First-principles data

r²SCAN+rVV10 gives the reaction [C6H13S]* + Ru(tmm)(CO)3 → [C6H13S]Ru(tmm)(CO)2* + CO (Ru(tmm)(CO)3 = tricarbonyl(trimethylenemethane)ruthenium) at a full inhibitor layer of hexanethiol (bound by HexSH → C6H13S* + ½ H2; 5.6 per nm²), less one molecule per cell, on clean TiN(100) surface (simulation cell cross-section 1.78 nm²) (remark: an unconfirmed saddle; other bonds change too) an interatomic distance between the reacting ruthenium and sulfur atoms at the transition state of 3.00 Å and an interatomic distance between the reacting ruthenium and carbon atoms at the transition state of 2.60 Å.